crystal & symmetry & case & method & remark & result \\
\hline
O6 Pb2 Sn1 Zr1 & P4mm & - & GGA-PBE & doubtful & hole effective mass (harmonic mean over directions) 1.308 m₀ \\
ordered Ge0.5Si0.5O2 & I41md & - & GGA-PBE & - & hole effective mass (harmonic mean over directions) 1.279 m₀ \\
Pb2ZrHfO6 & Pmm2 & - & optB88-vdW & doubtful & hole effective mass (harmonic mean over directions) 0.596 m₀ \\
O3 Sr1 Ti1 & R3m & in the BaTiO3 lattice & GGA-PBEsol & - & hole effective mass (harmonic mean over directions) 1.322 m₀ \\
Cd4SeTe3 & Pmm2 & -3% biaxial strain in the (100) plane & WC & - & hole effective mass (harmonic mean over directions) 0.141 m₀ \\
w-BN & P63mc & - & non-SCC DFTB (tight binding) & - & hole effective mass (harmonic mean over directions) 0.801 m₀ \\
Zr2N2S & P-3m1 & +2.4% biaxial strain in the (11-20) plane & GGA-PBE & - & hole effective mass (harmonic mean over directions) 0.440 m₀; strain energy per atom 13.14 meV/atom; average in-plane stress (tensile positive) 5.894 GPa \\
O2 Si1 & Cc & -1.5% strain applied along the [100] axis & PBE+D3 & doubtful & hole effective mass (harmonic mean over directions) 3.040 m₀ \\
CdZnCl4 & - & sheet, +1.2% biaxial strain in its plane & LDA & doubtful & hole effective mass (harmonic mean over directions) 1.021 m₀ \\
O6 Sn1 Sr1 Ti2 & P4/mmm & - & GGA-PBEsol & doubtful & hole effective mass (harmonic mean over directions) 0.795 m₀ \\
Cd1 Mg1 Se3 Zn1 & P3m1 & in the MgCdZnS3 lattice & MS2 & - & hole effective mass (harmonic mean over directions) 0.371 m₀ \\
Hf1 O4 Sn1 & P-421m & - & GGA-PBE & - & hole effective mass (harmonic mean over directions) 1.768 m₀ \\
Mg1 Pb1 S2 & R3m & - & rev-vdW-DF2 & - & hole effective mass (harmonic mean over directions) 0.767 m₀ \\
LaBiAl2O6 & R32 & - & r²SCAN & - & hole effective mass (harmonic mean over directions) 1.859 m₀ \\
MgCd2ZnTe4 & Cm & -0.5% uniaxial strain along [001] & LDA & - & hole effective mass (harmonic mean over directions) 0.190 m₀ \\
ZnSiO3 & Imm2 & - & GGA-PBEsol & - & hole effective mass (harmonic mean over directions) 0.968 m₀ \\